{"formula": "otherwise adsorbate-free InSb(110) surface", "case": "reaction Cl* + H* → HCl(g) (recombinative desorption) at two top atoms that face each other across a trough (In-Cl and Sb-H), slab model with a 1.80 nm² lateral cell", "xc": "r2SCAN+rVV10", "d(Cl–H) at the TS (bond formed) [Å]": 1.63, "d(Sb–H) at the TS (bond cleaved) [Å]": 1.97, "d(In–Cl) at the TS (bond cleaved) [Å]": 2.69, "lower bound on the imaginary frequency of the transition state [1/cm]": 442}